Calculated properties

- (100)-oriented ordered InCl0.6I0.4 surface (C2/m, monoclinic), d_slab = 6.3 Å: GW (G₀W₀@PBEsol) calculated energy gap 3.68 eV
- (001)-oriented Li4SeO5 surface (C2/c, monoclinic), d_slab = 11.6 Å: HSE12s calculated energy gap 5.28 eV
- SrCa3Zr4O12 (P-42m, tetragonal): HSE calculated energy gap 5.42 eV
- CdHgMgO3 (Cc, monoclinic): MS0 calculated energy gap 0.52 eV